DFT results

Within RPBE + transition-state theory with r2SCAN vibrations, the Mo adatom on Al/Mo-terminated A15 Mo3Al(100) (lowest-energy termination, no surface reconstruction) (remark: the same calculation in r2SCAN missed its lab check on pure metals' adatoms; a lower path may exist; this ideal face wouldn't be stable in equilibrium) is found to have a log₁₀[D/(cm² s⁻¹)] of the defect itself at 300 °C in the slower of two perpendicular surface directions of -20.4, a log₁₀ of the surface diffusion parameter δD_s (cm³/s) for mass transport on a stoichiometric crystal at 100 °C, along the lower-diffusivity of two orthogonal in-plane axes of -46.4, a log₁₀ of the surface diffusion parameter δD_s (cm³/s) for mass transport on a stoichiometric crystal at 300 °C, along the lower-diffusivity of two orthogonal in-plane axes of -33.8 and a log₁₀ of the surface diffusion parameter δD_s (cm³/s) for mass transport on a stoichiometric crystal at 400 °C, along the lower-diffusivity of two orthogonal in-plane axes of -30.3.